Q: What does PBEsol give for rock salt AlN with Mg on 12.5% of the cation sites and Hf on 12.5% of the cation sites (stress-free, one quasi-random Al36Mg6Hf6N48 cell) (remark: the same calculation in r2SCAN+rVV10 missed its lab check)?
A: The energy relative to the wurtzite phase is 77.6 meV per formula unit.

Task: estimate the harmonic transition-state theory on rev-vdW-DF2 result for the reaction CH2CHCHCHO* + O* → CH2CHCHCO* + OH* on Rh(211) (remark: this method missed its lab check on barriers).
Answer: log10 of the forward rate constant in s⁻¹ (200 °C, per site at unit coverages) -1.9, log10 of the forward rate constant in s⁻¹ (300 °C, per site at unit coverages) 0.7, log10 of the forward rate constant in s⁻¹ (400 °C, per site at unit coverages) 2.5 and log10 of the backward rate constant in s⁻¹ (300 °C, per site at unit coverages) 0.8